Computed values

## GaAl3N4 (space group P-43m), at T = 300 K
DFT-r2SCAN results
phonon frequency below which 50% of the heat is carried: 130 cm^-1
phonon frequency below which 90% of the heat is carried: 328 cm^-1

## NiSO4 (space group Cmcm), at T = 300 K
r²SCAN+U results
phonon frequency below which 50% of the heat is carried: 99 cm^-1
phonon frequency below which 90% of the heat is carried: 209 cm^-1

## Ca2Al2SiO7 (space group P2_1), at T = 300 K
DFT-r2SCAN results
phonon frequency below which 50% of the heat is carried: 87 cm^-1
phonon frequency below which 90% of the heat is carried: 393 cm^-1

## Ba3Fe2O6 (space group I4/mmm), at 300 K
r²SCAN+U results
phonon frequency below which 50% of the heat is carried: 55 cm^-1
phonon frequency below which 90% of the heat is carried: 279 cm^-1